DFT results

r2SCAN+rVV10 with HSE06 band edges gives N on Se's site in Ag2CdGeTe2Se2 in C2 a number of singly occupied orbitals in the 0 charge state of 1 and a number of singly occupied orbitals in the -1 charge state of 0.00. r2SCAN with HSE06 band edges predicts that Cl_{O} in orthorhombic MoWO₆ in No. 38 (4e site (0.5, 0.24, 0.34)) (remark: further charges may be stable) has a number of singly occupied orbitals in the +1 charge state of 0.00 and a number of singly occupied orbitals in the 0 charge state of 1. r2SCAN+rVV10 with HSE06 band edges gives Hᵢ in 2H-molybdenum diselenide in No. 194 a number of singly occupied orbitals in the +1 charge state of 0.00, a number of singly occupied orbitals in the 0 charge state of 1 and a number of singly occupied orbitals in the -1 charge state of 0.00. r2SCAN+rVV10 with HSE06 band edges gives V_{N} in monoclinic C₁₆H₈F₄N₂S₂ in No. 14 a number of singly occupied orbitals in the +1 charge state of 0.00, a number of singly occupied orbitals in the 0 charge state of 1 and a number of singly occupied orbitals in the -1 charge state of 0.00. r2SCAN with HSE06 band edges gives interstitial O in ZnSO4 in Pnma (remark: By its imaginary polar vibration the perfect crystal would distort at 0 K, and these numbers are for the undistorted form) a number of singly occupied orbitals in the +2 charge state of 0.00, a number of singly occupied orbitals in the +1 charge state of 1, a number of singly occupied orbitals in the 0 charge state of 0.00 and a number of singly occupied orbitals in the -2 charge state of 0.00. r2SCAN+rVV10 with HSE06 band edges gives F_{S} in tetragonal InAsS₄ in No. 82 a number of singly occupied orbitals in the +1 charge state of 0.00, a number of singly occupied orbitals in the 0 charge state of 1 and a number of singly occupied orbitals in the -1 charge state of 0.00. r2SCAN with HSE06 band edges predicts that Be_{B} in orthorhombic Tm₃B₅O₁₂ in No. 53 (8i position, fractional coordinates 0.2, 0.47, 0.15) (remark: further charges may be stable) has a number of singly occupied orbitals in the 0 charge state of 1 and a number of singly occupied orbitals in the -1 charge state of 0.00. r2SCAN+rVV10 with HSE06 band edges predicts that V_{Ga} in rhombohedral AlGa₄Sb₅ in No. 160 (3a site at (0, 0, 0)) (remark: further charges may be stable) has a number of singly occupied orbitals in the -2 charge state of 1 and a number of singly occupied orbitals in the -3 charge state of 0.00. r2SCAN with HSE06 band edges predicts that F_{S} in sulvanite VCu₃S₄ has a number of singly occupied orbitals in the +1 charge state of 0.00, a number of singly occupied orbitals in the 0 charge state of 1 and a number of singly occupied orbitals in the -1 charge state of 2. r2SCAN with HSE06 band edges predicts that Si_{Be} in tetragonal ZnBeSi₂P₄ in No. 82 (remark: further charges may be stable) has a number of singly occupied orbitals in the +2 charge state of 0.00 and a number of singly occupied orbitals in the +1 charge state of 1. r2SCAN with HSE06 band edges gives Y on Ta's site in M-YTaO4 in C2/c (remark: further charges may be stable) a number of singly occupied orbitals in the 0 charge state of 0.00, a number of singly occupied orbitals in the -1 charge state of 1 and a number of singly occupied orbitals in the -2 charge state of 0.00. r2SCAN+rVV10 with HSE06 band edges gives Al_{Ge} in γ-Sr₂GeSe₄ a number of singly occupied orbitals in the +1 charge state of 0.00, a number of singly occupied orbitals in the 0 charge state of 1 and a number of singly occupied orbitals in the -1 charge state of 0.00. r2SCAN with HSE06 band edges gives V_{Bi} in half-Heusler yttrium palladium bismuthide a number of singly occupied orbitals in the +1 charge state of 0.00 and a number of singly occupied orbitals in the 0 charge state of 1. r2SCAN with HSE06 band edges gives Nb_{Si} in monoclinic Zn₂Si₂As₃P in No. 5 a number of singly occupied orbitals in the +1 charge state of 0.00, a number of singly occupied orbitals in the 0 charge state of 1 and a number of singly occupied orbitals in the -1 charge state of 2. r2SCAN+rVV10 with HSE06 band edges gives C on P's site in BaP3 in C2/m (site 4i at 0.41 0 0.02) a number of singly occupied orbitals in the +1 charge state of 0.00, a number of singly occupied orbitals in the 0 charge state of 1 and a number of singly occupied orbitals in the -1 charge state of 0.00. r2SCAN with HSE06 band edges gives In on Sn's site in SnB4O7 in Pmn21 a number of singly occupied orbitals in the +1 charge state of 0.00, a number of singly occupied orbitals in the 0 charge state of 1 and a number of singly occupied orbitals in the -1 charge state of 0.00.